First-principles data

Hf6VZn5 (Cmmm) was studied in r2SCAN, where its heat of formation equals -0.20 eV atom⁻¹. AlY6Sb2 (#189) was studied in r²SCAN+rVV10, where its heat of formation equals -0.79 eV atom⁻¹. Within r2SCAN, PtAuGa2 (C2/m) is found to have a heat of formation of -0.45 eV atom⁻¹. Within r2SCAN, InBa (#63) is found to have a heat of formation of -0.58 eV atom⁻¹. Within r2SCAN, Ca2Sb2O2Se3 (#12) is found to have a heat of formation of -1.64 eV atom⁻¹. TaPd5P (P4/mmm) was studied in r2SCAN, where its heat of formation equals -0.45 eV atom⁻¹. elpasolite YbNaCs2Br6 was studied in r²SCAN+rVV10, where its heat of formation equals -2.00 eV atom⁻¹. La5Sc4In4 (I4/m) was studied in r2SCAN, where its heat of formation equals -0.42 eV atom⁻¹.